According to TASK, a (110) thin film of FeSi (ca. 14 Å thick, outermost iron exchanged for osmium) has a work function of 4.58 eV.

According to MACE-MPA-0 (machine-learned potential), a phosphorus atom occupying a sulfur lattice site (site 1 of 2) in PbSnSSe (Cm) (1/9 substitution) has a substitution energy of 1.21 eV.

At the HSE06 level, Z-phase NbCrN shows a density of states within about 0.4 eV of the Fermi level of 0.286 states/eV per atom.

According to r2SCAN+rVV10, an ordered Sn0.2Ge0.8Te(010) slab (Cm) (film 4.2 angstroms in thickness) has a theoretical smallest direct gap of 0.551 eV.